Calculated properties

## h-boron nitride (P6₃/mmc), vacancy–C defect pair (V_N–C_B), at the measured lattice, charge +1, spin 1/2, about C2v symmetry, nucleus: B with 3 N at 1.44 to 1.50 Å, 2.45 Å from the atom with the most spin, mean of 2 alike
HSE06 results
remark: in a test radical the isotropic part was over 25% off the all-electron value
isotropic ¹¹B hyperfine coupling constant: 6.66 MHz
b(¹¹B) (A∥ = a + 2b): 1.75 MHz